DFT results

| Crystal | Symmetry | Case | experiment | Functional | E_vac − E_VBM [eV] |
|---|---|---|---|---|---|
| Hg₄ZnSe₅ (11-20) surface | R3m, rhombohedral | 8.5 Å thick film | - | GGA-PBEsol | 5.37 |
| Nb₂O₅ (0 1 0) surface | Pmmn, orthorhombic | 12.9 Å thick film | Nb2O5 (phase not stated): ionisation energy 7.79 eV | GGA-PBE | 5.91 |
| MgZn2O3 | P3m1 | (11-20) surface, 9.7 Å film | - | PBE+D3(BJ) | 5.69 |
| Mg₅CdO₆ (1 0 0) surface | C2/m, monoclinic | 13.9 Å thick film | - | HSE06@PBE | 5.61 |